DFT results

Task: estimate the r2SCAN+rVV10 result for Bi4 O5 Se1 (C2/c).
Answer: computed energy gap 0.98 eV

Task: estimate the r2SCAN meta-GGA result for Au1 N3 Tm5 (P4/mmm) (remark: 4f levels left out).
Answer: computed energy gap 0.00 eV

Task: estimate the r2SCAN+U result for MnF4 (Pna21).
Answer: computed energy gap 2.37 eV

Q: What does HSE06 hybrid DFT give for Cu1 O2 Pb1 Tl1 (P-1)?
A: The computed energy gap is 0.97 eV.

Task: estimate the r2SCAN meta-GGA result for Ag1 Fe1 O3 (R-3c).
Answer: computed energy gap 0.00 eV

Task: estimate the r2SCAN meta-GGA result for Be3 Si1 Zr2 (P6/mmm).
Answer: computed energy gap 0.00 eV

Task: estimate the HSE06 hybrid DFT result for Cs2 F6 Ga1 Tl1 (Fm-3m).
Answer: computed energy gap 6.16 eV

Task: estimate the r2SCAN0 result for Al1 F6 Li1 Rb2 (R-3m).
Answer: computed energy gap 11.30 eV